Calculated properties

| formula | space group | functional | result |
|---|---|---|---|
| B7N3P3As | Imm2, #44 | PBEsol | calculated E_gap 0.15 eV |
| Ca2CrSbO6 | C2/m, #12 | MACE-MPA-0+D3(BJ) (machine-learned potential) | lowest ω_opt(Γ) (< 0 if imaginary) 91.57 cm^-1 |